When a complex of Cd at the Ga position and S at the N position in wurtzite gallium nitride (P6_3mc, No. 186) (charge +1, spin 1/2, about C1 symmetry, nucleus: S with 3 Ga at 2.22 to 2.24 Å and 1 Cd at 2.40 Å, part of the defect, 3.48 Å from the atom with the most spin) is calculated with r²SCAN on HSE06 geometries (remark: the isotropic part lacks core polarization), the ³³S Fermi contact hyperfine coupling is -0.10 MHz and the anisotropic ³³S hyperfine parameter b (A∥ = a + 2b) is 2.01 MHz.